compound, symmetry, theory, mean atomic volume [Å³/atom]
RuCoNi, #12, MACE-MPA-0 (machine-learned potential), 12.0